Simulation summary

Cs2VCl4Br2 in I4/mmm
functional: MACE-MPA-0 (machine-learned potential)
volume: 35 Å³ per atom

Y2MnNi3Ga4 intermetallic in P-4m2, neutral vacancy on the Ga sublattice (site 2 of 3), supercell of 30 atoms
functional: PBEsol
density of states within about 0.4 eV of the Fermi level: 0.668 states/eV per atom
spin polarisation near the Fermi level: -10.01 %
largest spin moment on one atom: 2.925 μB

Pb5Sn3S8 (lead tin sulfide) in Pmm2, neutral vacancy on the S sublattice (site 2 of 6), 32-atom cell, μi = μi(pure element)
functional: r2SCAN
formation energy: 1.9 eV

Ag5Sn intermetallic in R32, substitutional Pb on the Ag site (next to 10 Ag and 2 Sn), site fraction 1/20
functional: r2SCAN+SOC
remark: doubtful: it includes the strain energy of another functional's geometry
substitution energy: 0.5 eV

Y2Pt2Bi intermetallic in P4/mbm
functional: PBEsol
lowest optical phonon at the zone centre (negative if imaginary): 52.73 cm⁻¹

Ba2Sr2Cu intermetallic in P4/mmm
functional: HSE06
remark: doubtful: it includes the strain energy of another functional's geometry
formation energy: 0.0 eV per atom

Ce2N2Se(10-11) surface in P-3m1, 9.1 Å thick film
functional: PET-OMat-S (machine-learned potential)
surface energy: 1.1 J/m²

AgBSe2 in P-1, 2D form, number of layers: 2
functional: r2SCAN+rVV10
electron affinity: 4.1 eV

V2Ru2Ga in Cmcm
functional: HISS
density of states within about 0.2 eV of the Fermi level: 0.283 states/eV per atom

YRuAl11 intermetallic in P-1, neutral vacancy on the Al sublattice (next to 8 Al and 2 Ru), 26-atom cell, μi = μi(pure element)
functional: PET-OMAD-S (machine-learned potential)
formation energy: 0.4 eV

Fe2HfF8 (iron hafnium fluoride) in I-42m, (110) surface plane, 3.5 Å thick film
functional: HISS
largest spin moment on one atom: 3.579 μB

Y6CoCu5 intermetallic in Immm, (001) surface plane, 7.2 Å thick film
functional: r2SCAN
work function: 3.2 eV

PbSnSSe(11-20) surface in R3m, 6.3 Å thick film
functional: r2SCAN+rVV10
remark: doubtful: the cells may differ in a second way, such as a distortion that only some of them made, so their differences needn't come from the stated change
electron affinity: 3.9 eV

TaWMo2P4 (tantalum tungsten molybdenum phosphide) in P3m1, (11-20) surface plane, 4.8 Å thick film
functional: optB88-vdW
remark: doubtful: it includes the strain energy of another functional's geometry
surface energy: 2.3 J/m²

RbKMgH4 (rubidium potassium magnesium hydride) in I4mm, neutral vacancy on the Mg sublattice, 63-atom cell, μi = μi(pure element)
functional: HSE06
remark: doubtful: it includes the strain energy of another functional's geometry
formation energy: 6.8 eV

strontium diiodide(010) surface in Pbca, 7.6 Å thick film
functional: HISS
electron affinity: 2.4 eV

Cd6HgS5Se2 in R3m
functional: vdW-DF3-opt1
calculated gap between filled and empty levels: 0.000 eV

V6Ga2C (vanadium gallium carbide) in I4/mmm, (101) surface plane, 13.2 Å thick film
functional: HSE06
calculated band gap: 0.0 eV

1T-zirconium(IV) telluride, substitutional Sr on the Zr site, site fraction 1/9
functional: PET-MAD-S 1.6 (machine-learned potential)
remark: doubtful: it includes the strain energy of another functional's geometry
substitution energy: 0.9 eV

Pt6PdSn intermetallic in P4/mmm
functional: r2SCAN
density of states within about 0.4 eV of the Fermi level: 0.934 states/eV per atom

Cs2IrClBr5(100) surface in I4mm, 7.4 Å thick film
functional: LDA
work function: 6.0 eV

Co4Pd3 intermetallic in P3m1
functional: PBEsol
density of states within about 0.4 eV of the Fermi level: 1.033 states/eV per atom
spin polarisation near the Fermi level: -64.22 %
shear modulus (Hill average): 88.27 GPa
Young's modulus (Hill average): 233.2 GPa
elastic constant C11: 352.1 GPa
elastic constant C12: 162.6 GPa

TaNbWMo intermetallic, film, in (110) orientation,, thickness ≈ 9 Å, Co substituted for the outermost Mo
functional: PBEsol
mean distance to the nearest neighbour: 2.602 Å
height between the outermost atoms: 6.600 Å
distance from a replaced site to the nearest atom of the rest of the film: 2.492 Å

SrZnGa in Imm2, (100) surface, 9.2 Å film
functional: r2SCAN+SOC
density of states within about 0.2 eV of the Fermi level: 0.474 states/eV per atom